First-principles data

Formula  Case  Functional  Remark  Result
Σ43 (761)[-111] symmetric tilt grain boundary in bcc Nb  -  LAK + Landauer transport  the same calculation in r2SCAN missed its lab check  Sharvin-corrected specific resistance 0.485 fΩ m²; electron reflection coefficient R (mean) 47.2 %; conductance per area from the Landauer formula 0.9741 ×10¹⁵ S/m²
gas-phase reaction WO2Cl2 → WOCl2 + O  -  a collision-limit estimate on ωB97M(2)//PBE0-D3(BJ) with Lindemann falloff  not checked against measurements; a ground state's spin is unsure  log k upper limit (base 10, k in s⁻¹) at 300 °C and 100 Pa N₂ -45.2
α-quartz O₂Si  As(O) center, most stable geometry for each charge state  DD-r2SCAN  not checked against measurements  relaxation volume in charge state 0 33.3 Å3
Ti(NH2)CpCl3 adsorbed on N/Ti-terminated TiN(100)  -  optB88-vdW//rev-vdW-DF2  the same calculation in rev-vdW-DF2 missed its lab check  formation energy referenced to solid Ti and gas-phase CH₄, HCl, NH₃ and H₂ -2.91 eV